First-principles data

formula & case & theory & remark & result \\
\hline
(101) face of alpha-cristobalite SiO2 carrying 4.9 hydroxyls per square nanometre as single silanols & C atom (in C10H10Y; bonded to H, 2 C and Y; one of 10 alike) of the adsorbed product of the step O-H* + YCp3 → O-Y(C5H5)2* + CpH, areal coverage of 0.61 per square nanometer & HSE06 ΔSCF on r2SCAN+rVV10 geometries & its lab check passed, but had no case like this; the product may have lower forms & C 1s BE (vs. E_vac of the adsorbate-free surface, one-point calibration to experiment) 289.40 eV \\
monoclinic hafnium oxide & lutetium substitutional on hafnium neighboring a tin substitutional on hafnium, charge 0, spin 1/2, about C1 symmetry, nucleus: Lu with 7 O at 2.13 to 2.39 Å, part of the defect, 4.5 Å from the atom with the most spin & PBEsol on HSE06 geometries & - & N↑ − N↓ in the atom's Voronoi cell 0.018 electrons \\